| Compound | Case | Functional | Remark | Quadrupole coupling C_Q of ¹⁷O [MHz] |
|---|---|---|---|---|
| amorphous InGaZnO4 (cooled at 3 K/ps) | O atom (bonded to 1 In, 1 Ga and 2 Zn; 2.91 Å from the defect) at an O vacancy (charge 0; the missing O was bonded to 3 In and 1 Zn; nearest metals In at 1.4 Å, In at 2.0 Å, In at 2.7 Å, Zn at 2.7 Å and Ga at 3.1 Å) | LAK on r2SCAN geometries | such values missed their lab check; a learned potential made the glass; it may ionize in a larger cell; the sign means little, as η is near 1 | 2.26 |